First-principles data

Crystal; Space group; System; Method; Remark; E_surf [J/m^2]
CoMoAs2; P63/mmc; (10-10) surface, 11.8 Å film; r2SCAN+rVV10; doubtful: it includes the strain energy of another functional's geometry; 2.0